Calculated properties

GW (G0W0 from PBEsol) gives diamond cubic Si [Fd$\bar{3}$m] a computed band gap of 1.02 eV. Experimentally, Si (Fd-3m) has a band gap of 1.17 eV (diamond).

PBE+D3(BJ) predicts that Pt$_{2}$STe [R3m] has a density of states within about 0.2 eV of the Fermi level of 0.530 states/eV per atom and a mean Fermi velocity of 6.528 10⁵ m/s.